{"formula": "SnPtS4", "sg": "C2/m", "case": "sheet, 2 layers", "xc": "DFT-LDA", "computed band gap Eg [eV]": 0.86}
{"formula": "Zn5S3Se2", "sg": "R3m", "xc": "DFT-LDA", "computed band gap Eg [eV]": 1.44}
{"formula": "Ba₂Te₃", "sg": "#109", "xc": "HSE", "computed band gap Eg [eV]": 0.75}
{"formula": "YSc₂InN₄", "sg": "#139", "case": "(100) surface plane, film thickness 11.6 Å", "xc": "HSEsol", "computed band gap Eg [eV]": 1.90}
{"formula": "Si₂CN₄", "sg": "#41", "case": "(100) surface plane, film thickness 13.8 Å", "xc": "PBE0@PBE", "computed band gap Eg [eV]": 5.88}
{"formula": "Ge₃C", "sg": "#160", "case": "(112̄0) surface plane, film thickness 3.7 Å", "xc": "GGA-PBEsol", "computed band gap Eg [eV]": 0.49}
{"formula": "scheelite-type CaZnF₄", "case": "(001) surface plane, film thickness 11.0 Å", "xc": "HSE06@PBE", "computed band gap Eg [eV]": 7.49}
{"formula": "monoclinic zirconium dioxide", "sg": "#14", "xc": "PBE0@PBE", "computed band gap Eg [eV]": 6.31, "lab value": "band gap = 5.83 eV (monoclinic, direct)"}